W$_{2}$Ti$_{3}$ [R-3m, no. 166] was studied in r2SCAN, where its ρ equals 10.38 g/cm³, its avg. NN distance r$_{NN}$ equals 2.660 Å, its a-axis lattice constant equals 4.511 Å, its length of lattice vector c equals 13.93 Å and its avg. NN distance at the W site (8 neighbors) equals 2.726 Å.

Within PBEsol, NaAuF2 [P21/m] is found to have a ρ of 7.742 g/cm³, an avg. NN distance r$_{NN}$ of 2.232 Å, an a-axis lattice constant of 4.451 Å, a unit-cell parameter b of 3.202 Å, a length of lattice vector c of 8.041 Å and a conventional-cell β of 105.0 degrees.

Within r2SCAN, GaAuZr [F-43m, no. 216] (+1.5% uniaxial strain along [001]) is found to have a ρ of 9.635 g/cm³, an avg. NN distance r$_{NN}$ of 2.716 Å, a minimum distance from Au to its nearest neighbors of 2.716 Å, a maximum first-shell bond length around gold of 2.716 Å and a strain averaged over the two transverse directions of -0.544 %.

Within r2SCAN, Cu$_{2}$Co [P-62m, no. 189] is found to have a ρ of 9.049 g/cm³, an avg. NN distance r$_{NN}$ of 2.417 Å, an a-axis lattice constant of 6.990 Å, a length of lattice vector c of 2.421 Å and an avg. 1NN shell distance (Cu site) of 2.553 Å.

Within r2SCAN, Al$_{3}$Pt [Pm-3m, no. 221] is found to have a ρ of 7.732 g/cm³, an avg. NN distance r$_{NN}$ of 2.757 Å, an a-axis lattice constant of 3.899 Å and an avg. NN distance at the Al site (12 neighbors) of 2.757 Å.

Within r2SCAN, LiMgTlF4 [I4mm] is found to have a ρ of 4.829 g/cm³, an avg. NN distance r$_{NN}$ of 2.043 Å, an a-axis lattice constant of 3.902 Å, a length of lattice vector c of 14.07 Å and an avg. NN distance at the Li site (9 neighbors) of 2.545 Å.

Within r2SCAN, SrBiAgSe3 [Cmcm] is found to have a ρ of 6.682 g/cm³, an avg. NN distance r$_{NN}$ of 2.792 Å, an a-axis lattice constant of 4.259 Å, a unit-cell parameter b of 13.80 Å, a length of lattice vector c of 10.85 Å and an avg. NN distance at the Bi site (6 neighbors) of 2.988 Å.

Within r2SCAN, Al2In2N2PAs [Pmm2] is found to have a ρ of 4.880 g/cm³, an avg. NN distance r$_{NN}$ of 2.143 Å, an a-axis lattice constant of 3.826 Å, a unit-cell parameter b of 7.103 Å, a length of lattice vector c of 5.227 Å and an average bond length from In to its 2 closest atoms of 2.248 Å.